HSE06 on r²SCAN geometries (VASP) predicts that oxygen replacing antimony at the intrinsic stacking fault on the (111) plane in cubic AlSb [F$\bar{4}$3m, No. 216] (net charge +1 e) (remark: not checked against measurements; uncertain by about 0.005 eV from the potential step across the fault) has a dopant segregation energy at the site closest to the fault plane, taken from the side of the polar fault with the lower dopant energy, negative values meaning segregation is favored of -0.044 eV and a minimum segregation energy over sites near the planar fault, for the side of the polar fault on which the defect has the lower energy, negative if bound to the fault of -0.054 eV.
transition-state theory on r²SCAN+rVV10 predicts that the reaction Si-CH3 + H2S → Si-SH + CH4 of one molecule with one Si-CH3 bond in porous methylated silica glass (SiCOH) containing two CH3 groups per three Si (modeled by Si$_{27}$C$_{18}$O$_{45}$H$_{54}$) (at one 1.84 Å bond picked as typical, with the attacked Si bonded to O at 1.62, O at 1.62, O at 1.64 and C at 1.84 Å, and the leaving C to H at 1.09, H at 1.09, H at 1.09 and Si at 1.84 Å at angles of 111°, 111° and 111° to the bond) (remark: not checked against measurements; the glass is a bond-switching model; no tunnelling or back reaction) has a log10 of the frequency factor in s⁻¹ at 900 °C, zero-point term included of 11.9.
ωB97M-V/SMD//B3LYP-D4 predicts that the first TS of Si-N bond scission by HF in aqueous solution (Si(NH$_2$)$_2$(OH)-NHSiH$_3$ cluster model of silicon nitride) (4 further explicit waters, etchant at 1 mol/L, associative path; at this point: Si-F forms) has a Wiberg bond order (WBO) of the silicon–nitrogen bond to the leaving group of 0.80, an IAO charge on the central Si atom of 1.81 e, an IAO atomic charge on the departing N atom of -1.19 e and a WBI of the forming Si–F bond of 0.14.
r²SCAN on an unrelaxed geometry taken from a crystal gives gaseous Fe(C16H23Si)2 (C16H23Si has SMILES CC(C)(C)c1c[c-]([Si](C)(C)C)c2ccccc12) (from the P21/c crystal, 4 f.u. per primitive cell, disorder replaced by an ordered model) a relative energy of the S = 1 state with respect to the S = 0 state of 73 kJ mol⁻¹ and a relative energy of the S = 2 state with respect to the S = 0 state of 132 kJ mol⁻¹.
r2SCAN meta-GGA gives C on O's site next to interstitial Cu in alpha-Al2O3 [R-3c] (charge 0, C1 symmetry, local vibrational mode: the highest of 2) (remark: its lab check passed, but had no case like this) a harmonic isotope shift ν(¹³C) − ν(¹²C) for substitution of the defect C atom of -28.9 1/cm.
harmonic transition-state theory on RPBE//rev-vdW-DF2 predicts that the reaction OH* → H* + O* on Al/Cu-terminated η2-CuAl(001) (axes b < c < a) has a log10 of the forward rate constant in s⁻¹ at 200 °C of 3.6, a log10 of the forward rate constant in s⁻¹ at 300 °C of 5.2, a log10 of the forward rate constant in s⁻¹ at 400 °C of 6.4 and a log10 of the reverse reaction rate per site in s⁻¹ at unit coverages and 300 °C of 4.5.
HSE06 hybrid DFT gives platinum at an interstitial site in hafnon (HfSiO$_4$) (at the energy minimum of the migration path) (remark: not checked against measurements) a lowest principal value of the force dipole tensor at defect charge q = 0 (positive when it dilates the crystal) of 11.7 eV, an intermediate eigenvalue of the elastic dipole tensor in charge state 0 (positive for lattice expansion) of 17.0 eV and a largest principal value of the elastic dipole tensor in charge state 0 (positive for lattice expansion) of 22.0 eV.
r2SCAN meta-GGA predicts that an O atom (bonded to 2 Ga and 1 Zn; 3.35 Å from the defect) at interstitial H (charge +1; as a hydroxyl; nearest metals Ga at 2.4 Å, Zn at 2.7 Å, Ga at 2.8 Å, Zn at 2.8 Å and Ga at 3.4 Å) in Ga-Zn-O in the amorphous phase (Ga:Zn at. ratio 1:1) (remark: not checked against measurements; a learned potential made the glass; without the cell's charged background, about 0.2 eV higher per unit of positive charge; with the core hole its sign may differ) has an initial-state O 1s core-level shift (CLS) from the mean O binding energy in the defect-free film of 0.26 eV and an initial-state ΔBE(O 1s) vs. the same atom without the defect of 0.08 eV.
HSE06 ΔSCF predicts that an O atom (bonded to 3 Hf at 2.03 to 2.28 Å; 2.4 Å from the defect's centre; 2.8 Å into the amorphous HfO2 from the interface) at an O vacancy (charge 0; 2.7 Å into the amorphous HfO2 from the interface) in a stack of HfO2 on Si(001) (remark: atoms' shifts narrowly missed their lab check; one small model of the interface) has an O 1s BE shift vs. the same atom without the defect of 0.09 eV.
r2SCAN meta-GGA gives Zn2SnO4 (P4122) with W on 6.25% of the Sn sites (7.7×10²⁰ cm⁻³) (periodic array of neutral dopants, at the undoped r2SCAN lattice, site symmetry 2) (remark: not checked against measurements) an average bond length around W of 1.994 angstrom, a minimum nearest-neighbor bond length d$_{min}$ of W of 1.919 angstrom, a longest W nearest-neighbor bond length of 2.056 angstrom, a W offset from the regular lattice position of 0.03 angstrom, a M$_{tot}$ per dopant of 1.02 Bohr magnetons and a mean NN distance d$_{NN}$ of the replaced atom (undoped host) of 2.076 angstrom.
DFT (PBEsol) gives the band of the O-H stretch of weakly hydrogen-bonded OH bonded to Ga (one mode per cell) at the reacting site before the step O-SiH2(NHtBu)* + H2O → O-SiH2(OH)* + tBuNH2 (earlier: SiH2(NHtBu)2 binds at O-H and loses NHtBu as tBuNH2) on amorphous InGaZnO4 with 6.9 OH per nm² (1.2 nm² cell) (remark: such values missed their lab check in r2SCAN+rVV10; one small patch, and a learned potential made the glass) a harmonic wavenumber of 3683 1/cm.
DD-PBE0 on HSE06 geometries predicts that an aluminum atom occupying a silicon lattice site paired with an aluminum atom occupying a silicon lattice site in orthorhombic Si$_2$N$_2$O [Cmc2$_1$, No. 36] (charge 0, spin 1, about C1 symmetry, nucleus: Si with 1 O at 1.61 Å and 3 N at 1.70 to 1.76 Å, 4.35 Å from the atom with the most spin) has a spin density integrated over the atom's Voronoi cell of -0.004 electrons.